gaseous AgCl(N2) (name: chloro(dinitrogen)silver) was studied in ωB97X-D3(BJ), where its Hirshfeld charge on the Ag atom equals 0.33 e, its Hirshfeld charge on the Cl atom equals -0.43 e and its Hirshfeld charge on the dinitrogen ligand equals 0.11 e.
gaseous Ag(N2)⁺ (singlet, cation of: (dinitrogen)silver) was studied in ωB97X-D3(BJ), where its Hirshfeld charge on the Ag atom equals 0.84 e and its Hirshfeld charge on the dinitrogen ligand equals 0.16 e.
Within ωB97X-D3(BJ), gaseous AgCl(N2)⁺ (doublet, cation of: chloro(dinitrogen)silver) is found to have a Hirshfeld charge on the Ag atom of 0.59 e, a Hirshfeld charge on the Cl atom of 0.24 e, a Hirshfeld charge on the dinitrogen ligand of 0.17 e, a Hirshfeld spin population on the Ag atom of 0.06, a Hirshfeld spin population on the Cl atom of 0.94 and a Hirshfeld spin population on the dinitrogen ligand of 0.00.
gaseous AgCl(CO)⁺ (doublet, cation of: carbonylchlorosilver) was studied in ωB97X-D3(BJ), where its Hirshfeld charge on the Ag atom equals 0.54 e, its Hirshfeld charge on the Cl atom equals 0.25 e, its Hirshfeld charge on the carbonyl ligand equals 0.21 e, its Hirshfeld spin population on the Ag atom equals 0.05, its Hirshfeld spin population on the Cl atom equals 0.94 and its Hirshfeld spin population on the carbonyl ligand equals 0.00.
Within ωB97X-D3(BJ), gaseous AgCp⁻ (doublet, anion of: (cyclopentadienyl)silver) is found to have a Hirshfeld charge on the Ag atom of -0.20 e, a Hirshfeld charge on the cyclopentadienyl ligand of -0.80 e, a Hirshfeld spin population on the Ag atom of 0.89 and a Hirshfeld spin population on the cyclopentadienyl ligand of 0.11.
Within ωB97X-D3(BJ), gaseous Ag(dmae) (name: (2-dimethylaminoethoxo)silver) is found to have a Hirshfeld charge on the Ag atom of 0.37 e and a Hirshfeld charge on the 2-dimethylaminoethoxo ligand of -0.37 e.
gaseous AgCl(PH3) (name: chloro(phosphine)silver) was studied in ωB97X-D3(BJ), where its Hirshfeld charge on the Ag atom equals 0.24 e, its Hirshfeld charge on the Cl atom equals -0.46 e and its Hirshfeld charge on the phosphine ligand equals 0.22 e.
Within ωB97X-D3(BJ), gaseous Ag(CO) (name: carbonylsilver) is found to have a Hirshfeld charge on the Ag atom of 0.02 e, a Hirshfeld charge on the carbonyl ligand of -0.02 e, a Hirshfeld spin population on the Ag atom of 0.89 and a Hirshfeld spin population on the carbonyl ligand of 0.11.
gaseous AgCl(PH3)⁺ (doublet, cation of: chloro(phosphine)silver) was studied in ωB97X-D3(BJ), where its Hirshfeld charge on the Ag atom equals 0.41 e, its Hirshfeld charge on the Cl atom equals 0.22 e, its Hirshfeld charge on the phosphine ligand equals 0.37 e, its Hirshfeld spin population on the Ag atom equals 0.06, its Hirshfeld spin population on the Cl atom equals 0.93 and its Hirshfeld spin population on the phosphine ligand equals 0.00.